{"formula": "BiZnCu6", "sg": "Pmm2, #25", "case": "under biaxial strain of +2% in the (010) plane", "xc": "PBE", "DOS within ~0.2 eV of EF [states/eV per atom]": 0.293, "strain energy [meV per atom]": 2.721, "mean biaxial stress (tension positive) [GPa]": 1.686}
{"formula": "WVO5", "sg": "I4mm, #107", "xc": "PBE", "DOS within ~0.2 eV of EF [states/eV per atom]": 0.323}
{"formula": "CoNiGeSi", "sg": "P21", "xc": "LDA", "DOS within ~0.2 eV of EF [states/eV per atom]": 0.478}
{"formula": "CGe2Si5", "sg": "R3m, #160", "xc": "LDA", "DOS within ~0.2 eV of EF [states/eV per atom]": 0.085}
{"formula": "Ba2IrO4", "sg": "I4/mmm", "case": "+3% uniaxial strain along [100]", "xc": "LDA", "DOS within ~0.2 eV of EF [states/eV per atom]": 0.492, "strain energy [meV per atom]": 6.614, "uniaxial normal stress (compression negative) [GPa]": 4.681}
{"formula": "WTiS3Se", "sg": "P3m1, #156", "xc": "r2SCAN", "remark": "doubtful", "DOS within ~0.2 eV of EF [states/eV per atom]": 0.232}
{"formula": "hcp elemental tin", "xc": "r2SCAN", "DOS within ~0.2 eV of EF [states/eV per atom]": 0.485, "average Fermi velocity [10⁵ m/s]": 13.53, "total energy with respect to the I4/mmm structure [meV per atom]": 6.42}
{"formula": "NiNbSi4", "sg": "F222, #22", "case": "P = 4 GPa", "xc": "optB88-vdW", "DOS within ~0.2 eV of EF [states/eV per atom]": 0.721}